formula, symmetry, case, method, remark, ΔEf [eV]
Ir3In7, Im-3m, "neutral Ir-site vacancy, in the iridium-rich limit, using a cell of 40 atoms", MACE-MPA-0 (machine-learned potential), -, 0.89
HfZr3Se6Te2, P3m1, "neutral interstitial Se, supercell size: 36 atoms, reference: pure elements", PET-OMat-S (machine-learned potential), doubtful: it includes the strain energy of another functional's geometry, 1.50
NpSi3, P4/mmm, "neutral Si vacancy (site 2 of 2), 32-atom cell, Si-rich", PBEsol, -, 2.00
ScInAl2N4, Pmm2, "neutral Al-site vacancy (site 1 of 2), supercell size: 32 atoms, reference: pure elements", LDA, doubtful: it includes the strain energy of another functional's geometry, 7.74
GeSi3, P3m1, "neutral Si-site vacancy (site 4 of 6), in the germanium-rich limit, using a cell of 32 atoms", r2SCAN, doubtful: this method may have relaxed the cell to another structure than the given one, 3.13
MgPb2SnS4, P-1, "neutral Pb vacancy, 32-atom cell, from the pure elements", r2SCAN, -, 1.13
TaNb5V2C4, Pm, "neutral vanadium-site vacancy (site 1 of 2), supercell size: 24 atoms, reference: pure elements", HSE06, doubtful: it includes the strain energy of another functional's geometry, 4.95
Ba2Ga3Al4Ge, P-4m2, "neutral Ga interstitial, 40-atom cell, from the pure elements", PBEsol, -, 2.31
Pd4Au2Ag, P1, "neutral Au-site vacancy (next to 3 Ag, 1 Au and 8 Pd), supercell size: 28 atoms, reference: pure elements", HSE06, doubtful: it includes the strain energy of another functional's geometry, 1.62
Cs2LiCoC6N6, Fm-3m, "neutral N vacancy, 32-atom cell, from the pure elements", MACE-MPA-0 (machine-learned potential), -, 4.02
HfAs, R3m, "neutral As-site vacancy (site 2 of 2), in the hafnium-rich limit, using a cell of 28 atoms", HSE06, doubtful: it includes the strain energy of another functional's geometry, 1.36
Sr4Bi2Sb, I-42d, "neutral interstitial Sr, supercell size: 28 atoms, reference: pure elements", r2SCAN+SOC, doubtful: it includes the strain energy of another functional's geometry, 0.70
Rb2CoNi2S4, Fmmm, "neutral Ni-on-Co antisite, supercell size: 36 atoms, reference: pure elements", SevenNet-l3i5 (machine-learned potential), -, -0.31
Ti2MnFe, Fm-3m, "neutral Mn-on-Ti antisite, 32-atom cell, from the pure elements", MACE-MPA-0 (machine-learned potential), -, 1.06
Ti4CrCN4, R-3m, "neutral N-on-C antisite, 40-atom cell, from the pure elements", PBEsol, -, -1.97
Y3TaPd12, P4/mmm, "neutral Pd vacancy (site 3 of 5), 32-atom cell, from the pure elements", r2SCAN+SOC, doubtful: it includes the strain energy of another functional's geometry, 1.84
ScZr4Se8, R-3m, "neutral Zr-on-Se antisite (4-fold site), supercell size: 26 atoms, reference: pure elements", r2SCAN+D3(BJ), -, 3.80
Sn4BiTe5, R-3m, "neutral Bi-on-Te antisite (site 1 of 3), supercell size: 30 atoms, reference: pure elements", SOGGA11, doubtful: it includes the strain energy of another functional's geometry, 0.50
Ni3Al8, C2/m, "neutral Al-site vacancy (site 4 of 4), in the aluminum-rich limit, using a cell of 33 atoms", LDA, doubtful: it includes the strain energy of another functional's geometry, 0.30
Ba8Pt3Pd2, C2/m, "neutral Pd-on-Pt antisite (site 2 of 2), supercell size: 26 atoms, reference: pure elements", PET-OMat-S (machine-learned potential), -, 0.57
Hf2Ti2N3, P-1, "neutral interstitial Ti, supercell size: 35 atoms, reference: pure elements", MS-PBEl, doubtful: it includes the strain energy of another functional's geometry, 6.30
Zn6SSe2Te3, Cm, "neutral S-on-Te antisite (site 2 of 3), supercell size: 24 atoms, reference: pure elements", HSE06, -, -0.63
La2Ni3Ga2, P21/m, "neutral La-site vacancy (12-fold site), supercell size: 28 atoms, reference: pure elements", r2SCAN+rVV10, -, 2.97
AgCuIn4, Fmmm, "neutral interstitial Ag, supercell size: 24 atoms, reference: pure elements", PBEsol, -, 0.36
Ge3Si6C, Imm2, "neutral Si-on-Ge antisite (site 1 of 3), supercell size: 50 atoms, reference: pure elements", PBEsol, -, -0.10
Ca2Ni3CuGa4, P-4m2, "neutral Ni-site vacancy (5-fold site), supercell size: 30 atoms, reference: pure elements", PBEsol, -, 0.75
Fe2PdAl2B2, Cmmm, "neutral Fe-on-Al antisite, supercell size: 35 atoms, reference: pure elements", r2SCAN, doubtful: it includes the strain energy of another functional's geometry, 0.88
MgBeZn2O4, I-42m, "neutral Be-on-Mg antisite, supercell size: 40 atoms, reference: pure elements", HSE06, doubtful: it includes the strain energy of another functional's geometry, 0.52
Mg3PtPd2Zn3, P-62m, "neutral Zn-on-Pd antisite, 27-atom cell, from the pure elements", MACE-MPA-0 (machine-learned potential), -, 1.10
Hg3ZnSe2Te2, R3m, "neutral Hg-on-Se antisite (next to 1 Hg and 3 Zn), supercell size: 32 atoms, reference: pure elements", PBEsol, -, 2.11
In3GaAl3P7, Cm, "neutral P vacancy (site 7 of 7), 42-atom cell, from the pure elements", LDA, doubtful: it includes the strain energy of another functional's geometry, 2.42
NbMnCoGa, F-43m, "neutral Co vacancy, 32-atom cell, from the pure elements", SevenNet-l3i5 (machine-learned potential), -, 0.72